DFT results

With r²SCAN + T-matrix and Boltzmann transport, we obtain for Cr_Al in α-Al2O3 (No. 167) (neutral charge state, spin moment 3 μB, orientationally averaged) (remark: this method missed its lab check; leaves out scattering by the defect's spin or reorientation) a κph (T = 300 K, n_def = 1 × 10¹⁷ cm⁻³) of 39.5 W/(m·K), a κph (T = 300 K, n_def = 1 × 10¹⁸ cm⁻³) of 39.5 W/(m·K), a κph (T = 300 K, n_def = 1 × 10¹⁹ cm⁻³) of 39.3 W/(m·K), a κL at 300 K with 1 × 10²⁰ defects/cm³ of 37.2 W/(m·K) and a lattice thermal conductivity at 300 K for a defect concentration of 1 × 10²¹ cm⁻³ of 27.7 W/(m·K). With B2GP-PLYP-D3(BJ)//ωB97X-D3(BJ), we obtain for gaseous WSF3⁻ (singlet, anion of: trifluorosulfidotungsten) a ΔE(singlet → triplet) excluding zero-point energy of 0.32 eV. Calculations on the initial uptake of tricarbonyl(trimethylenemethane)ruthenium after the inhibitor butylphosphonic acid (100 Pa; a layer with a one-molecule gap in each cell wherever it stays) on pristine Mo(110) compared to a-SiO2 with a surface OH density of 4.1 per nm² (precursor pressure of 10 Pa) with transition-state theory on optB88-vdW//r²SCAN+rVV10 (no better than guessing on published processes) (remark: r2SCAN+rVV10 missed its lab check on sticking probabilities; first steps on ideal surfaces, not a film's selectivity; one patch of a glass that a learned potential made; the reference surface relaxed to a lower form; the slab has a lower form; this approach missed its lab check on selectivity; uptake on Mo(110) may be too low; uptake on SiO2 may be too high) yield a log10[uptake rate on Mo(110) / uptake rate on SiO2] at 150 °C of -46.2 and a log10[uptake rate on Mo(110) / uptake rate on SiO2] at 250 °C of -37.6. With PBE0-D3(BJ)//ωB97X-D3(BJ), we obtain for gaseous W(NH2)3 (name: triamidotungsten) (remark: not checked against measurements; a ground state's spin is unsure) a first adiabatic ionization energy of 6.20 eV. With PBEsol on HSE06 geometries, we obtain for P on Si's site next to a vacancy of C in 4H-SiC (P63mc) (4H polytype, charge +2, spin 1/2, on the quasi-cubic site of C and the quasi-cubic site of Si, about C3v symmetry, nucleus: Si with 4 C at 1.87 to 1.88 Å, 5.16 Å from the atom with the most spin) a local spin population from Voronoi analysis of 0.005 electrons. Calculations on the gas-phase silylation Mo(CH2CHCH2)Cp(CO)2 + SiH4 → Mo(SiH3)Cp(CO)2 + CH3CHCH2 with ωB97M-V//ωB97X-D3(BJ) yield an Eckart transmission coefficient for the highest-energy transition state at 100 °C of 1.4, an Eckart transmission coefficient for the highest-energy transition state at 200 °C of 1.2, an Eckart transmission coefficient for the highest-energy transition state at 300 °C of 1.2 and an Eckart transmission coefficient for the highest-energy transition state at 400 °C of 1.1. With ωB97M-V/SMD//B3LYP-D4 with no outer waters, we obtain for the aqueous species TaF7²⁻ (capped trigonal prismatic, singlet) an IAO charge on Ta of 2.25 e and an average F ligand charge (IAO) of -0.61 e. With r²SCAN+rVV10, we obtain for w-GaN with 25% Sc on the cation sublattice, ordered as complete columns parallel to c (Ga36Sc12N48 periodic cell, no epitaxial constraint, relaxed lattice) (remark: not checked against measurements) an ε11^S (static, ⊥ c) of 10.42 and a static dielectric tensor component ε33 at fixed strain of 12.12. With RPBE + defect scattering theory, we obtain for Mo_i in Mo3Al8 (No. 12) (one host Al atom dislodged from its regular site, lattice angle β of 101°) (remark: not checked against measurements; only the initial slope, as a whole at.% may add far less; may not be converged with the cell's size; less reliable, as a host atom has left its site) an average residual resistivity per at.% over crystal directions, dilute limit of 11400 μΩ cm per at.%. Calculations on AlMe3 adsorbed on β-Si3N4(0001) with 6.0 Cl and 6.0 NH per nm² (adsorbed without dissociation, 0.67/nm²) with ωB97M-V//r²SCAN+rVV10 (remark: not checked against measurements; at best metastable, as a reacted form is lower in r2SCAN+rVV10) yield an adsorption energy referenced to half a gas-phase Al2Me6 dimer of 0.06 eV. With HSE06 hybrid DFT, we obtain for an O vacancy near the interface of amorphous HfO2 on amorphous In3GaZn2O8 (5.5 Å into the amorphous HfO2 from interface 2, at a site bonded to 3 Hf) (remark: one site in one model) a net spin polarization N↑ − N↓ in charge state +2 of 0.00 μB and a closest Hf–Hf distance across the vacancy at charge +2 of 3.54 Å. With optB88-vdW//rev-vdW-DF2, we obtain for the reaction AlH(Me-amd)* → Al(Me-amd)* + H* on Co(0001) (Me-amd: N,N'-dimethylacetamidinate) (remark: the same calculation in rev-vdW-DF2 missed its lab check) a forward activation barrier from the adsorbed reactant of 0.76 eV. With HSE06 hybrid DFT, we obtain for tetragonal HfO2 (P42/nmc) whose cation sites are 12.5% Gd and 6.25% Ti and whose O sites are 3.12% vacant for charge compensation (fully relaxed, single Hf26Gd4Ti2O62 SQS) (remark: not checked against measurements; the tetragonal cell is distorted, and is tetragonal only on average; nearer to cubic than to tetragonal) a one third of the trace of the optical dielectric tensor of 4.41. With HSE06 hybrid DFT, we obtain for hydrogen interstitial (H_i) in amorphous In-Ga oxide with In:Ga = 1:2 (mean over 7 sites with 1 Ga around the site, Fermi level at the conduction band minimum, against ½H2) (remark: a learned potential made the glass; not checked against measurements) a formation energy of the defect with charge -1 (non-hydride configurations excluded at charge -1) of 0.99 eV. With harmonic transition-state theory on optB88-vdW//rev-vdW-DF2, we obtain for the reaction CH3CNCH2* → CH2CNCH2* + H* on Ni/Si-terminated NiSi(111) (remark: the same calculation in rev-vdW-DF2 missed its lab check on barriers; the surface itself rearranges) a log10 of the reverse rate constant in s⁻¹ at 300 °C, per site at unit coverages of 2.5. Calculations on one palladium atom on an unsupported 1H-TaS2 monolayer with a pair of sulfur vacancies stacked directly above one another in the two faces with RPBE on rev-vdW-DF2 geometries (remark: the same calculation in r2SCAN+rVV10 missed its lab check) yield a binding energy at the most stable site, relative to the free atom (positive = bound) of 3.73 eV, a transition-state energy for penetration relative to the free atom of -2.25 eV, an energy at the most stable site relative to an adatom on the pristine sheet of -1.43 eV and an energy at the through-sheet saddle point with respect to an adatom on the defect-free sheet of 0.05 eV. With transition-state theory on r²SCAN+rVV10 (no better than guessing on published processes), we obtain for the initial uptake of tetraisopropoxohafnium after the inhibitor (dimethylamino)trimethylsilane (100 Pa; a full layer wherever it stays) on pristine Cu(111) compared to a-SiO2 with a surface OH density of 4.1 per nm² (precursor pressure of 10 Pa) (remark: this method missed its lab check on sticking probabilities; first steps on ideal surfaces, not a film's selectivity; one patch of a glass that a learned potential made; the slab has a lower form; this approach missed its lab check on selectivity; uptake on Cu(111) may be too high; uptake on SiO2 may be too high) a log10[uptake rate on Cu(111) / uptake rate on SiO2] at 150 °C of 14.8 and a log10[uptake rate on Cu(111) / uptake rate on SiO2] at 250 °C of 13.9. Calculations on the gas-phase reaction Hf(NiPr2)4 → Hf(NHiPr)(NiPr2)3 + propene with transition-state theory on ωB97M(2)//PBE0-D3(BJ) (remark: not checked against measurements) yield a log10 of the high-pressure-limit unimolecular rate constant k∞ in s⁻¹ at 200 °C of -17.9, a log10 of the high-pressure-limit unimolecular rate constant k∞ in s⁻¹ at 300 °C of -12.5 and a log10 of the high-pressure-limit unimolecular rate constant k∞ in s⁻¹ at 400 °C of -8.7. Calculations on the gas-phase DEA channel ZnCl2(py) + e⁻ → ZnCl2⁻ + py (py: pyridine) with B2GP-PLYP-D3(BJ)//ωB97X-D3(BJ) (remark: not checked against measurements) yield a thermodynamic energy threshold E_thr at 0 K of 0.08 eV. Calculations on polar o-ZrO2 with 6.25% of the cations replaced by Cr and 1.56% of the O sites left vacant as compensation (zero stress, single Zr30Cr2O63 SQS, homogeneous polarization switching via the tetragonal phase) with HSE06 on r²SCAN+rVV10 geometries (remark: not checked against measurements) yield a ferroelectric switching energy barrier of 63.5 meV per formula unit. With r2SCAN meta-GGA, we obtain for an O vacancy with 2 Al in place of 2 Hf beside it near the interface of amorphous HfO2 on amorphous In2O3 (5.4 Å into the amorphous HfO2 from interface 1) (remark: one site in one model; a nearby site is lower; a lower state of another sort isn't counted; a lower structure may be missing; includes a wider rearrangement of the stack; not checked against measurements) a passivation reaction energy (negative if exothermic) exchanging atoms with fcc Al and hcp Hf (Fermi level at mid-gap of amorphous In2O3) of 5.48 eV. With RPBE//rev-vdW-DF2, we obtain for adsorbed H2O on Ir(111) with preadsorbed F at 13.6 atoms/nm² (surface cell area 1.03 nm²) (remark: the same calculation in rev-vdW-DF2 missed its lab check on clean surfaces) an adsorption energy (negative values indicate binding) of -1.21 eV and an adsorption energy difference from the bare surface (positive if weaker) of -1.13 eV. With PBE0-D3(BJ)//ωB97X-D3(BJ), we obtain for the gas-phase dissociative ionization e⁻ + i-C4H10 → tBu⁺ + H + 2 e⁻ (parent molecule: isobutane) a thermodynamic energy threshold E_thr at 0 K of 10.59 eV. Calculations on perovskite-type CaTiO3 in which tin replaces 1 of the titanium atoms in 8 formula units (stress-free, space group P1, pseudocubic axes a ≤ b ≤ c) with DFT (PBEsol) (remark: the same calculation in r2SCAN+rVV10 missed its lab check; functionals disagree on how polar it is; the cell is polar, so this may be a frozen ferroelectric's response) yield an ω_soft (E ∥ a) of 74 cm⁻¹, a polar soft-mode frequency ωSM along b of 83 cm⁻¹, a soft TO mode frequency for E ∥ c of 74 cm⁻¹, a relative weight of the soft mode in the phonon part of the permittivity (E ∥ a) of 0.24, a proportion of the ionic dielectric response along b arising from the soft phonon of 0.21 and a Δε_soft/ε_ion along c of 0.24.